DFT results

[MACE-MPA-0 (machine-learned potential)] trigonal CoPtNiSi6 [#156]: lowest optical phonon at the zone centre (negative if imaginary) = 43.79 cm⁻¹
[PET-OMat-S (machine-learned potential)] orthorhombic Sc2TaCo [#44]: lowest optical phonon at the zone centre (negative if imaginary) = 77.48 cm⁻¹
[PET-OMat-S (machine-learned potential)] trigonal CoAu3Ta4 [#164]: lowest optical phonon at the zone centre (negative if imaginary) = 40.17 cm⁻¹
[MACE-MPA-0 (machine-learned potential)] monoclinic In3Y4Fe2 [#10]: lowest optical phonon at the zone centre (negative if imaginary) = 69.85 cm⁻¹
[DFT-HSE06] hexagonal RuGa2Al6 [#189]: lowest optical phonon at the zone centre (negative if imaginary) = 93.34 cm⁻¹
[BLYP] La2Se2HF [P-6m2]: lowest optical phonon at the zone centre (negative if imaginary) = 74.06 cm⁻¹
[SevenNet-l3i5 (machine-learned potential)] tetragonal CuGeP2 [#122]: lowest optical phonon at the zone centre (negative if imaginary) = 81.68 cm⁻¹
[EAM (force field)] tetragonal Fe5Pt4Ni [#123]: lowest optical phonon at the zone centre (negative if imaginary) = 43.98 cm⁻¹